r²SCAN+rVV10 gives a Mo vacancy near the interface of h-BN on monolayer MoS2 (3.1 Å into the monolayer MoS2 from interface 2, at a site bonded to 6 S) (remark: one site in one model; one charge is only metastable; the carrier is trapped on other atoms nearby; not converged with the cell's size; a broken-symmetry spin state; the same calculation in HSE06 missed its lab check) an energy separation from the monolayer MoS2 VBM up to the (+2/+1) transition level of -0.21 eV.
HISS predicts that an S vacancy near the interface of amorphous Al2O3 on monolayer MoS2 (1.5 Å into the monolayer MoS2 from interface 2, at a site bonded to 3 Mo) (remark: one site in one model; a nearby site is lower; a lower state of another sort isn't counted; a broken-symmetry spin state; the same calculation in HSE06 missed its lab check) has an energy separation from the monolayer MoS2 VBM up to the (0/-1) transition level of 1.19 eV and an energy separation from the monolayer MoS2 VBM up to the (-1/-2) transition level of 2.02 eV.
HISS gives an S vacancy near the interface of amorphous SiO2 on monolayer MoS2 (1.5 Å into the monolayer MoS2 from interface 1) (remark: one site in one model; one charge is only metastable; the same calculation in HSE06 missed its lab check) an energy separation from the monolayer MoS2 VBM up to the (+1/0) transition level of -0.05 eV.
HSE06+D3(BJ) predicts that an O vacancy near the interface of amorphous HfO2 on monolayer MoS2 (5.2 Å into the amorphous HfO2 from interface 1, at a site bonded to 4 Hf) (remark: one site in one model; one charge is only metastable; a nearby site is lower; a lower state of another sort isn't counted; not converged with the cell's size; a lower structure may be missing; this method missed its lab check) has an energy separation from the monolayer MoS2 VBM up to the (+2/+1) transition level of 3.13 eV, a transition level below conduction band of monolayer MoS2 (+2/+1) of -1.01 eV, a defect level (+2/+1) above EV of a-HfO2 of 3.98 eV, a trap depth below the conduction band of amorphous HfO2, +2/+1 transition of 1.57 eV, an energy separation from the monolayer MoS2 VBM up to the (+2/0) transition level of 2.86 eV and a transition level below conduction band of monolayer MoS2 (+2/0) of -0.74 eV.